Formula & Symmetry & Functional & Frequency of the lowest Γ-point optical mode (negative values denote imaginary frequencies) [cm^-1] \\
\hline
HfZrN$_{2}$ & P4/mmm & MACE-MPA-0 (machine-learned potential) & 113.8 \\